crystal; symmetry; case; expt.; theory; remark; result
GeP; C2/m; sheet, 2 layers; -; PBEsol+D3(BJ); -; electron affinity 4.26 eV
ScSbSeTe2; -; neutral Te-on-Sb antisite in a sheet, 35-atom cell; -; DFT-r2SCAN; -; "calculated widest gap near the Fermi level 0.535 eV; calculated gap between filled and empty levels 0.246 eV"
L10 PdNi; -; -; -; MEAM (force field); doubtful: the cell and its end members may not have kept one structure; energy of mixing from Ni and Pd in the Fm-3m structure 13.28 meV/atom
PdNiGe2; Pmn21; (010) surface, 11.2 Å film; -; DFT-PBE; -; work function 4.29 eV
(10-10) molybdenum diboride surface; P6_3/mmc, #194; 10.1-Å-thick slab; -; DFT-PBE; doubtful: it includes the strain energy of another functional's geometry; surface energy 2.83 J/m2
ordered GaP0.5Sb0.5; P3m1, #156; -; -; DFT-r2SCAN; -; density of states within about 0.2 eV of the Fermi level 0.025 states/eV per atom
AgTiHf; I4mm, #107; -; -; DFT-PBEsol; -; "elastic constant C13 109.4 GPa; elastic constant C33 157.3 GPa; elastic constant C44 77.19 GPa; Poisson's ratio (Hill average) 0.316; longitudinal speed of sound in a polycrystal 4.381 km/s; transverse speed of sound in a polycrystal 2.273 km/s"
lutetium tantalate; P2/c, #13; -; -; DFT (LDA); doubtful: it includes the strain energy of another functional's geometry; energy of formation -3.67 eV/atom
ordered Ge1.5Si1.5N4; P-6, #174; Sb incorporated on the Ge sublattice, sublattice concentration 1/6; -; DFT-PBEsol; doubtful; substitution energy 3.84 eV
Mn2PAsS6; Cm, #8; -; -; DFT (LDA); -; net moment 0.74 μB/atom
Bi5SbTe6; P3m1, #156; neutral Te vacancy (site 2 of 6), 36 atoms per supercell, pure elements as reference; -; r2SCAN+D3(BJ); doubtful: it includes the strain energy of another functional's geometry; defect formation energy 1.62 eV
Na2CdSiO4; C2221; Ge substituting for Si, 1 in 4; -; DFT-PBEsol; -; substitution energy 3.39 eV
InSbTe2Se; -; sheet; -; DFT-HSE06; doubtful; electron affinity 4.12 eV
ScInN2; P4/nmm; -; -; DFT-PBEsol; -; "lattice constant a 3.228 Å; lattice constant c 9.139 Å"
MnBi2S2Te2; R3m; sheet, 1 layer; -; rev-vdW-DF2; doubtful; ionization energy 4.65 eV
(101) CuTh2 surface; I4/mcm, #140; 8.9-Å-thick slab; -; r2SCAN+D3(BJ); doubtful: it includes the strain energy of another functional's geometry; surface energy 1.54 J/m2
TiCoSi; P-62m; (10-10) surface, 5.2 Å film; -; DFT-PBEsol; -; work function 3.79 eV
Mn2GaAl; Pmmm; (110) surface, 10.9 Å film; -; DFT-r2SCAN; -; work function 4.64 eV
Al2BiLaO6; P4/mmm, #123; -; -; TPSS; doubtful: it includes the strain energy of another functional's geometry; energy of mixing from LaAlO3 and BiAlO3 in the Pm-3m structure -2.985 meV/atom
CsPbBr3; I4/mcm; neutral Br vacancy (6-fold site), 30-atom cell, from the pure elements; -; DFT-PBEsol; doubtful: it includes the strain energy of another functional's geometry; defect formation energy 3.12 eV
(110) Ca2SrPBi surface; P4/mmm, #123; 12.3-Å-thick slab; -; DFT-PBE; -; electron affinity 3.43 eV
(11-20) Cd5SSe2Te2 surface; R3m, #160; 6.7-Å-thick slab; -; DFT-PBE; -; ionization energy 5.52 eV
Cs2SnF6; P-3m1; -; -; DFT-PBE; -; highest zone-centre vibration of the computed cell 516.4 cm⁻¹
NiPtSi2; Pmn2_1, #31; -; -; PW91; doubtful: it includes the strain energy of another functional's geometry; energy of formation -0.56 eV/atom
(110) ordered Zr0.5Ti0.5Si2 surface; F222, #22; 4.2-Å-thick slab; -; DFT-r2SCAN; doubtful; density of states within about 0.2 eV of the Fermi level 0.331 states/eV per atom
Cu2AlSn; P-6m2; neutral Cu-on-Sn antisite, 32-atom cell, from the pure elements; -; PET-OMAD-S (machine-learned potential); -; defect formation energy 1.34 eV
(11-20) ordered Si0.5Ge0.25Sn0.25 surface; P3m1, #156; H-terminated 4.1 Å slab; -; DFT (LDA); -; ionization energy 5.45 eV
(010) gallium surface; Cmce, #64; 15.3-Å-thick slab; Ga (orthorhombic, Cmce): work function 4.2 eV; r2SCAN+D3(BJ); -; work function 4.79 eV
(10-10) δ′-niobium nitride surface; -; 10.2-Å-thick slab; -; DFT-PBEsol; -; surface energy 2.59 J/m2
(100) Zn5S2Se2Te surface; I-4m2, #119; 6.1-Å-thick slab; -; PBE+D3(BJ); -; calculated band gap 1.47 eV
NiHfSi; -; (110) film, ≈10-Å-thick layer with the outermost Hf substituted by V, indices in the ordered crystal's lattice basis; -; RPBE; -; net moment 0.15 μB/atom
Na3Ba5Cs4; Amm2, #38; -; -; MACE-MPA-0 (machine-learned potential); -; energy of formation 0.13 eV/atom